First-principles data

formula & space group & case & theory & remark & result & expt. \\
\hline
Li$_{2}$RuSb$_{2}$ & Cmcm & - & DFT-LDA & - & calculated band gap 0.00 eV & - \\
BeCo$_{2}$Si & Fm$\bar{3}$m & neutral Co$_{Be}$, 32-atom supercell & GGA-PBEsol & - & mean outward shift of the defect site's first shell of neighbours 0.045 Å; largest shift of a host atom 0.045 Å & - \\
CoCu4 & C2/m & (100) surface, 14.6 Å film & GGA-PBEsol & - & net moment 0.29 μB per atom & - \\
Sn$_{2}$SiGeS$_{8}$ & C2 & - & GGA-PBEsol & - & volume 24.5 Å³ per atom & - \\
TaSiC2 & P3m1 & Al substituting for Si (site 3 of 3), 11.1% Al & GGA-PBE & - & density of states within about 0.4 eV of the Fermi level 0.335 states/eV per atom & - \\
Cd5S2SeTe2 & R3m & - & GGA-PBEsol & - & volume 29.1 Å³ per atom & - \\
Pb$_{2}$Ti$_{2}$P$_{3}$F$_{3}$ & P2/m & Si$_{P}$ (site 1 of 2), substituted fraction x = 1/9 & optB88-vdW & doubtful & density of states within about 0.4 eV of the Fermi level 0.456 states/eV per atom & - \\
face-centered cubic copper(111) & - & 4.2 Å thick film & r2SCAN meta-GGA & doubtful: it includes the strain energy of another functional's geometry & surface energy 1.52 J/m² & Cu (Fm-3m): mean surface energy 1.65 J/m² \\